DFT results

[PET-MAD-S 1.6 (machine-learned potential)] TiMo (Cmmm, No. 65): lowest zone-center optical phonon frequency (negative if imaginary) = 169.6 1/cm
[MACE-MPA-0 (machine-learned potential)] In2AlNSb2 (P3m1, No. 156): lowest zone-center optical phonon frequency (negative if imaginary) = 29.94 1/cm
[r2SCAN+D3(BJ)] Janus SnSSe (P3m1, No. 156), +3.6% uniaxial strain parallel to [11-20]: lowest zone-center optical phonon frequency (negative if imaginary) = 138.9 1/cm, mean high-frequency relative permittivity = 8.092, static refractive index n(0) averaged over directions = 2.845
[PET-OMat-S (machine-learned potential)] Ca3SbVO7 (I4mm, No. 107): lowest zone-center optical phonon frequency (negative if imaginary) = -63.43 1/cm
[PET-OMat-S (machine-learned potential)] IrNiGe2 (P21/m, No. 11): lowest zone-center optical phonon frequency (negative if imaginary) = 74.14 1/cm
[MACE-MPA-0 (machine-learned potential)] HfSi7C8 (R3m): lowest zone-center optical phonon frequency (negative if imaginary) = 21.35 1/cm
[MACE-MPA-0+D3(BJ) (machine-learned potential)] Ga2AlSbAs2 (Imm2, No. 44): lowest zone-center optical phonon frequency (negative if imaginary) = 62.73 1/cm
[GGA-PBEsol] Mg2ZnO3 (P-3m1), +1% biaxial strain in the (0001) plane: lowest zone-center optical phonon frequency (negative if imaginary) = 109.1 1/cm, mean high-frequency relative permittivity = 3.521, static refractive index n(0) averaged over directions = 1.877, birefringence Δn (ne − no) = -0.005
[PET-OMat-S (machine-learned potential)] Nb2CN (P-3m1, No. 164), under biaxial strain of +1% in the (0001) plane: lowest zone-center optical phonon frequency (negative if imaginary) = 162.6 1/cm
[GGA-PBEsol] VPtNi (Pmmm, No. 47): lowest zone-center optical phonon frequency (negative if imaginary) = 83.59 1/cm
[DFT-LDA] MoSSe (P63mc), +0.8% uniaxial strain along [1-100]: lowest zone-center optical phonon frequency (negative if imaginary) = 31.35 1/cm
[r²SCAN] SnGeC6 (P-42m): lowest zone-center optical phonon frequency (negative if imaginary) = 212.7 1/cm
[GGA-PBEsol] Lu2Si2O7 (C2/m, No. 12), -1.2% uniaxial strain parallel to [100]: lowest zone-center optical phonon frequency (negative if imaginary) = 89.94 1/cm, mean high-frequency relative permittivity = 3.317, static refractive index n(0) averaged over directions = 1.821 [observed: Lu2Si2O7 (C2/m): refractive index 1.74 (Ce-doped)]
[PET-OMat-S (machine-learned potential)] ZrWGe2 (Immm): lowest zone-center optical phonon frequency (negative if imaginary) = -77.07 1/cm
[rVV10] SnCdS2 (P4/mmm, No. 123): lowest zone-center optical phonon frequency (negative if imaginary) = 48.76 1/cm
[DFT-LDA] nitratine (NaNO3) (R-3c): lowest zone-center optical phonon frequency (negative if imaginary) = 23.65 1/cm